molybdenum impurity at the Σ5 (210)[001] symmetric tilt boundary in fcc rhodium, taking the place of rhodium atoms, 6.19 solute atoms per square nanometre | DFT (r2SCAN) | nearest-neighbour Mo–Rh spacing (minimum): 2.34 Å | Bader charge qB of the Mo impurity: 1.05 e | expansion normal to the boundary relative to the clean boundary: 0.02 Å